| formula | space group | system | functional | remark | result |
|---|---|---|---|---|---|
| strontium hexafluorozirconate | Fm3̄m | - | DFT-LDA | - | frequency of the lowest Γ-point optical mode (negative values denote imaginary frequencies) -29.32 cm⁻¹ |
| Hf3Ti2In | Cmmm | - | r²SCAN+D3(BJ) | - | ΔE_f -0.09 eV per atom |
| NbCr₂Si (niobium chromium silicide) | Ama2 | - | GGA-PBEsol | - | B_0 231 GPa |
| intermetallic AgTi₄ | I4/mmm | [100]–[001] shear strain: +4.5% | EAM (force field) | - | frequency of the lowest Γ-point optical mode (negative values denote imaginary frequencies) 78.91 cm⁻¹ |
| BaCaPd | P21/m | - | HSE06 hybrid DFT | - | volume per atom 38.4 Å³ per atom |
| W₂InSi₃ (tungsten indium silicide) | P4mm | - | GGA-PBEsol | - | ΔE_f -0.13 eV per atom |
| intermetallic HfNb₂Mo | P4/mmm | - | PET-OMAD-S (machine-learned potential) | - | ΔE_f -0.03 eV per atom |
| Mg2Mn2SeTe3 | P-4m2 | - | r2SCAN meta-GGA | not the ground state | frequency of the lowest Γ-point optical mode (negative values denote imaginary frequencies) 43.10 cm⁻¹ |